First-principles data

## perovskite TlCrO$_3$, (010) surface, outermost layer TlO, subsurface O
r²SCAN+U results
work function φ: 4.78 eV